Calculated properties

r2SCAN+rVV10 predicts that orthorhombic BaAu<sub>2</sub>GeS<sub>4</sub> (I222, #23) has a formation energy per atom of -0.9 eV per atom.

DFT (r2SCAN) predicts that eta-TiNi<sub>3</sub> has a bandwidth of hyperbolic dispersion of 0.00 eV, a chroma in the L*a*b* color space of 2, a L* of 86, an a* of -1, a CIELAB b* of -1 and a minimum principal-axis plasma energy ħω_p,min of 1.87 eV.

hybrid DFT (HSE06) predicts that monoclinic TlBiP<sub>2</sub>Se<sub>6</sub> (P2<sub>1</sub>/c, #14) has a calculated energy gap of 1.9 eV.

DFT (r2SCAN) gives tetragonal Ta<sub>4</sub>GaSi (I422, #97) a bulk modulus B of 217 GPa.

DFT (r2SCAN) gives the (2-1-13) surface of Zr2Te3 (R-3) a specific surface energy of 0.5 J m⁻².

DFT (r2SCAN) gives the chalcopyrite BeSnAs<sub>2</sub>(1 0 1) surface a specific surface energy of 0.8 J m⁻².

DFT-PBEsol gives the hexagonal AlHf<sub>4</sub>N<sub>3</sub>(10-11) surface (P6<sub>3</sub>/mmc, #194) a specific surface energy of 2.2 J m⁻².

DFT (r2SCAN) predicts that the rhombohedral HfZrTaW<sub>3</sub>(11-23) surface (R3m, #160) has a specific surface energy of 2.9 J m⁻².